Computed values

Formula	Symmetry	Case	Method	Remark	Result
TiMoAlN	P-3m1	neutral Ti-on-Mo antisite, 32-atom cell, from the pure elements	r²SCAN	-	defect formation energy -2.49 eV
monoclinic intermetallic Pt₄Ag (0 0 1) surface	C2/m, no. 12	slab thickness = 6.0 Å	r²SCAN	-	mean distance to the nearest neighbour 2.596 Å; distance between the film's outermost nuclei 4.643 Å; shortest distance between two atoms 2.553 Å
GdNi4As2	P42/mnm	(100) surface, 7.2 Å film	HSE06	-	calculated band gap 0.00 eV
K3InBr4	I4/mmm	(100) surface, 6.5 Å film	HSE06	-	electron affinity 1.31 eV
tetragonal intermetallic NbW₃Mo₂ (1 1 0) surface	P4/mmm, no. 123	slab thickness = 8.9 Å	PBEsol	-	work function 4.73 eV
spinel zinc gallium oxide	Fd3̄m, no. 227	arsenic at the gallium position, 1 in every 8 substituted	r²SCAN	-	substitution energy 4.20 eV
Ba2Cu4SnSb3	P-4m2	-	r²SCAN	-	lattice constant a 4.648 Å; lattice constant c 10.88 Å
trigonal S₆Se₄Sn₄Ta	P3m1, no. 156	indium at the tin position (site 2 of 4), 1 in every 12 substituted	MACE-MPA-0 (machine-learned potential)	doubtful: it includes the strain energy of another functional's geometry	substitution energy 0.23 eV
tetragonal NNiSiY (1 0 0) surface	P4/nmm, no. 129	slab thickness = 5.4 Å	PBEsol+DMFT	-	largest lasting moment of a d shell in the paramagnet 0.067 μB; largest instantaneous moment of a d shell 0.977 μB; mass enhancement of the quasiparticles 1.133
cubic intermetallic Ti₃Pt	Pm3̄n, no. 223	-	rev-vdW-DF2	-	density of states within about 0.4 eV of the Fermi level 1.251 states/eV per atom
orthorhombic SrRuO₃ (monostrontium ruthenate)	Imma, no. 74	-	PBEsol	doubtful: two programs disagree under PBEsol	reflectance at 589 nm 15.17 %; extinction coefficient at 589 nm 0.787
trigonal intermetallic YGa₃Al₂ (112̄0) surface	P3̄m1, no. 164	slab thickness = 6.8 Å	HSE06	-	calculated band gap 0.00 eV
orthorhombic intermetallic Ta₂Ti₃WRu₆	Immm, no. 71	-	r2SCAN-L	doubtful: it includes the strain energy of another functional's geometry	energy of formation -0.45 eV/atom
trigonal CF₂Sc₂	P3̄m1, no. 164	two-dimensional crystal, 1L	rVV10	-	ionization energy 5.12 eV
cubic intermetallic Zn₇Al	Fm3̄m, no. 225	germanium at the aluminum position, 1 in every 4 substituted	LDA	doubtful: it includes the strain energy of another functional's geometry	substitution energy 0.59 eV
LuPo	Fm-3m	(110) surface, 13.0 Å film	HSE06	-	calculated band gap 0.00 eV
melilite-type Ba₂CuGe₂O₇	-	-	PBEsol	-	net moment 0.08 μB/atom
Co2Pd3	R-3m	(10-11) surface, 4.6 Å film	PBEsol	-	density of states within about 0.2 eV of the Fermi level 1.403 states/eV per atom; spin polarisation near the Fermi level -37.57 %; largest spin moment on one atom 1.922 μB
tetragonal intermetallic Fe₃Co₄ (0 0 1) surface	I4/mmm, no. 139	slab thickness = 9.8 Å	PBEsol	-	calculated band gap 0.00 eV
hexagonal intermetallic Ti₅Ir₃	P6₃/mcm, no. 193	neutral interstitial nitrogen, supercell of 32 atoms	LDA	-	density of states within about 0.4 eV of the Fermi level 1.053 states/eV per atom
tetragonal intermetallic Cr₃Al₄	I4/mmm, no. 139	-	PET-OMat-S (machine-learned potential)	-	volume 13.6 Å³/atom
rhombohedral YBr₃ (yttrium tribromide)	R3̄, no. 148	two-dimensional crystal, 2 layers thick	HISS	-	calculated band gap 5.82 eV
HgSb2Se2Cl2	C2/m	-	PBEsol	-	bulk modulus 20 GPa
monoclinic Cu₂H₂NaO₁₀Se₂	C2/m, no. 12	neutral vacancy on the oxygen sublattice (site 1 of 4), supercell of 34 atoms	LDA	doubtful	net spin moment of the cell 0.250 μB; largest spin moment on one atom 0.251 μB